NbOSe (P63mc), sheet, 2 layers / GGA-PBE / density of states within about 0.2 eV of the Fermi level 1.217 states/eV per atom
hexagonal close-packed elemental ruthenium, (10-10) slab, film 7.0 angstroms in thickness / AM05 / density of states within about 0.2 eV of the Fermi level 1.384 states/eV per atom
CoPdSi₂ (P2₁, no. 4), (001) slab, film 4.6 angstroms in thickness / GGA-PBEsol / density of states within about 0.2 eV of the Fermi level 0.520 states/eV per atom
nickel monosilicide (NiSi), film, in (001) orientation,, approx. thickness 11 Å, Pt instead of the outermost Ni / r²SCAN / density of states within about 0.2 eV of the Fermi level 0.305 states/eV per atom
Fe₂Ni (P-3m1, no. 164), (0001) slab, film 7.2 angstroms in thickness / GGA-PBEsol / density of states within about 0.2 eV of the Fermi level 1.192 states/eV per atom / spin polarisation near the Fermi level -81.48 % / largest spin moment on one atom 2.947 μB
ordered Hf₀.₅Ti₀.₅Si₂ (Amm2, no. 38), (010) slab, film 3.6 angstroms in thickness / GGA-PBEsol / density of states within about 0.2 eV of the Fermi level 1.145 states/eV per atom
CrB-type zirconium monosilicide, (110) slab, film 10.5 angstroms in thickness / GGA-PBEsol / density of states within about 0.2 eV of the Fermi level 0.708 states/eV per atom
γ-nickel, (111) slab, film 8.0 angstroms in thickness / WC / density of states within about 0.2 eV of the Fermi level 1.734 states/eV per atom / spin polarisation near the Fermi level -80.30 % / largest spin moment on one atom 0.689 μB